With r2SCAN, we obtain for Al₂SrGe₂ (space group P3̄m1) a density ρ of 4.12 g/cm³, an energy relative to competing phases of -121 meV atom⁻¹, an E_coh of 3.84 eV/atom and a total DOS at the Fermi energy of 0.05 per eV per atom. When Cu2BaGeS4 (trigonal) is measured, the density is 4.32 g/cm³ (directly measured, not X-ray). With r2SCAN, we obtain for Cu₂BaGeS₄ (space group P3₁21) a density ρ of 4.46 g/cm³, an energy relative to competing phases of -3 meV atom⁻¹ and an E_coh of 4.15 eV/atom. Experiment gives AlY2 (Pnma) a density of 4.344 g/cm³ (X-ray density). With r2SCAN, we obtain for AlY₂ (space group Pnma) a density ρ of 4.24 g/cm³, an energy relative to competing phases of -3 meV atom⁻¹, an E_coh of 4.28 eV/atom and a total DOS at the Fermi energy of 0.78 per eV per atom. With r2SCAN+U, we obtain for double perovskite TiMnLa₂O₆ a density ρ of 6.19 g/cm³ and an energy relative to competing phases of -24 meV atom⁻¹. Calculations on MgCdSe2 (space group Pna21) with r2SCAN+rVV10 yield a density ρ of 4.51 g/cm³, an energy relative to competing phases of 9 meV atom⁻¹ and an E_coh of 3.22 eV/atom. With r2SCAN+U, we obtain for VCu₂O₅ (space group P2₁/c) a density ρ of 4.19 g/cm³. When NOF (solid) is measured, the density is 1.719 g/cm³. With optB86b-vdW, we obtain for nitrosyl fluoride (space group P2₁/m) a density ρ of 1.92 g/cm³ and an energy relative to competing phases of 6 meV atom⁻¹. Calculations on Nb4W5 (space group I4/mmm) with r2SCAN yield a density ρ of 14.28 g/cm³, an energy relative to competing phases of 19 meV atom⁻¹, an E_coh of 7.32 eV/atom and a total DOS at the Fermi energy of 0.52 per eV per atom.